Crystal  Space group  Theory  Calculated bandgap [eV]
ordered Mg0.25Hg0.75S0.5Te0.5  No. 160  rSCAN  0.00